First-principles data

a-In-Ga-O (cation ratio In:Ga = 1:2), Ga atom (bonded to 5 O; 3.53 Å from the defect) at an O vacancy holding one H (charge -1; as H on metal; the missing O was bonded to 2 In and 1 Ga; nearest metals In at 1.9 Å, In at 1.9 Å, Ga at 1.9 Å, In at 3.3 Å and Ga at 3.5 Å) / LAK on r²SCAN geometries (remark: such values missed their lab check; a learned potential made the glass; metals trap two of the electrons, and in HSE06 such forms are almost never as stable as charge +1; the sign means little, as η is near 1) / ⁷¹Ga quadrupole coupling constant (C_Q): -13.0 MHz
Si dangling bond (backed by three Si) with added H near the interface of HfO2/SiO2 on Si(001), at a depth of 0.6 Å in Si, measured from interface 1 between its upper (001) face and SiO₂ / hybrid DFT (HSE06) (remark: one site in one model; a lower structure may be missing; this method missed its lab check) / energy required to remove the H atom to a free neutral atom at fixed defect charge 0: 3.45 eV / H binding energy with respect to the isolated atom, Fermi energy at the valence-band edge of Si (positive if binding is favourable): 3.45 eV / binding energy relative to an isolated H atom with the Fermi level at Si midgap (positive = bound): 3.45 eV / E_bind (isolated H atom reference, E_F = E_CBM(Si), > 0 if bound): 3.14 eV
bare WC(0001), ending in W, ordered monolayer of the amine C8H19N (R-NH2 → RNH2*, R = octyl), packing density 5.47 molecules/nm², 2 per supercell / rev-vdW-DF2 / n(gauche) for the tail bonds: 0 per cell / average number of bonds to the surface: 1 per molecule / average adsorbate–substrate bond length d(N–W): 2.35 angstrom
reaction Hf(HN(CH3)2)(N(CH3)2)2(NH2)* → Hf(N(CH3)2)2(NH2)* + HN(CH3)2* on Hf/N-terminated HfN(100) / r²SCAN+rVV10//rev-vdW-DF2 (remark: the same calculation in rev-vdW-DF2 missed its lab check; the barrier may be far too high, as the top wasn't joined to the reactant; no saddle, as the path falls straight to the products) / proposed-path barrier height above the adsorbed initial state: 0.83 eV